Computed values

Formula, Symmetry, System, Method, Remark, Result
Ag1 In1 S5 Zn3, P1, "Sb_S defect (site 2 of 10), sublattice concentration 1/20", HSEsol, -, calculated widest gap in the density of states around EF 1.110 eV; calculated occupied-unoccupied gap 1.110 eV; total magnetization of the cell 1 μ_B; maximum site-projected spin moment 0.429 μ_B
Al2 O5 Sn1, Cmcm, -, r2SCAN+rVV10, -, calculated widest gap in the density of states around EF 4.028 eV; calculated occupied-unoccupied gap 4.028 eV
ordered Mg0.25Cd0.75Te, P-43m, -, GGA-PBEsol, -, calculated widest gap in the density of states around EF 1.059 eV; calculated occupied-unoccupied gap 1.059 eV
Ga3 K1, F222, "Si_Ga defect (5-fold site), sublattice concentration 1/18", r2SCAN+SOC, -, calculated widest gap in the density of states around EF 0.220 eV; calculated occupied-unoccupied gap 0.000 eV
Ba6 Ni5 O15, R32, "Pd_Ni defect (site 2 of 3), sublattice concentration 1/5", HSE06, -, calculated widest gap in the density of states around EF 2.437 eV; calculated occupied-unoccupied gap 2.437 eV; total magnetization of the cell 2 μ_B; maximum site-projected spin moment 1.700 μ_B
Rb3PdF5, P4/mbm, -, HSE06, -, calculated widest gap in the density of states around EF 4.682 eV; calculated occupied-unoccupied gap 4.682 eV
ordered Cd0.25Zn0.75Te, P1, "Cd_Zn⁰ defect (site 2 of 3), calculated in a cell of 32 atoms", HSE06, -, calculated widest gap in the density of states around EF 1.946 eV; calculated occupied-unoccupied gap 1.946 eV
Br6 Ge1 Sb1 Tl1, P312, "Cu_i⁰ defect, calculated in a cell of 27 atoms", LC-ωPBE, -, calculated widest gap in the density of states around EF 3.314 eV; total magnetization of the cell 1 μ_B; maximum site-projected spin moment 0.149 μ_B
Ge2 Pd1 Pt1 Ti2, Pm, "Pd_Pt⁰ defect (site 3 of 4), calculated in a cell of 48 atoms", HSEsol, -, calculated widest gap in the density of states around EF 1.155 eV; calculated occupied-unoccupied gap 1.155 eV
La2Cd2PSbO2, P4mm, -, N12, -, calculated widest gap in the density of states around EF 0.689 eV; calculated occupied-unoccupied gap 0.689 eV
tetragonal Ra2YOsO6, I4/mmm, "neutral yttrium-on-radium antisite defect, 40-atom host supercell", r2SCAN+rVV10, not the ground state, calculated widest gap in the density of states around EF 0.532 eV; calculated occupied-unoccupied gap 0.000 eV
F1 La1 Mo1 O4, C2/m, "S_O defect (site 1 of 3), sublattice concentration 1/16", PBEsol0, -, calculated widest gap in the density of states around EF 4.675 eV; calculated occupied-unoccupied gap 4.675 eV
As1 Fr1 K2, Fm-3m, -, r2SCANh, -, calculated widest gap in the density of states around EF 1.465 eV; calculated occupied-unoccupied gap 1.465 eV
Li2YBiTe4, P2/m, "neutral Y vacancy, 32-atom cell", mBEEF, "doubtful: the moment doesn't fit the electron count, so bands are partly filled on this k-mesh", calculated widest gap in the density of states around EF 1.091 eV; calculated occupied-unoccupied gap 0.000 eV
Ag1 Cl6 In1 Li2, R3, "Sn_In defect, sublattice concentration 1/4", HSE06, doubtful, calculated widest gap in the density of states around EF 1.569 eV
Cs1 H2 I1, Pmmn, "Te_I defect, sublattice concentration 1/8", HSE06+SOC, "doubtful: a hybrid seldom loses a moment, so this one has probably kept a false state from its start", calculated widest gap in the density of states around EF 2.893 eV; calculated occupied-unoccupied gap 1.429 eV; total magnetization of the cell 0.012 μ_B; maximum site-projected spin moment 0.008 μ_B
rhombohedral perovskite KNbO3, -, "In_Nb defect, sublattice concentration 1/7", GGA-PBEsol, -, calculated widest gap in the density of states around EF 2.211 eV; calculated occupied-unoccupied gap 0.000 eV
Ba3 O5 Si1, I4/mcm, "Mo_Si defect, sublattice concentration 1/4", GW (G0W0 from r2SCAN), doubtful, calculated widest gap in the density of states around EF 1.837 eV
ordered AlP0.5As0.5, R3, -, GGA-PBEsol, -, calculated widest gap in the density of states around EF 0.710 eV; calculated occupied-unoccupied gap 0.710 eV
Ga4Al3As7, Imm2, -, r2SCAN0, -, calculated widest gap in the density of states around EF 2.702 eV; calculated occupied-unoccupied gap 2.702 eV
H4 Pt1 Sr2, I4/mmm, -, r2SCAN+rVV10, -, calculated widest gap in the density of states around EF 1.268 eV; calculated occupied-unoccupied gap 1.268 eV
Al6 As5 P1, C2, -, optPBE-vdW, -, calculated widest gap in the density of states around EF 1.539 eV; calculated occupied-unoccupied gap 1.539 eV
Ag1 Bi2 O6 Ru1, R3, -, HSE06, -, calculated widest gap in the density of states around EF 1.485 eV; calculated occupied-unoccupied gap 1.485 eV; maximum site-projected spin moment 1.745 μ_B
CaZn3F8, Cm, -, HSE06, -, calculated widest gap in the density of states around EF 6.397 eV; calculated occupied-unoccupied gap 6.397 eV